Simulation summary

AgF$_4$La (space group P4/mmm) by HISS → electron effective mass 0.59 mₑ
chalcopyrite copper gallium sulfide, lithium replacing gallium (Li$_\text{Ga}$), 1/8 substitution by DFT (r2SCAN) → substitutional energy 0.2 eV